Computed values

| Crystal | Symmetry | Functional | Remark | Result |
|---|---|---|---|---|
| RuGa3 | P42/mnm | HSE | doubtful: two programs disagree under PBEsol | density 7.356 g/cm³ |
| ZnAlGaSe3Te | P1 | r²SCAN | - | density 4.818 g/cm³; mean nearest-neighbour distance 2.450 Å; a-axis length 5.686 Å; b-axis length 5.711 Å; cell length c 6.802 Å; mean separation ⟨d⟩ between aluminum and its 4 closest neighbors 2.463 Å |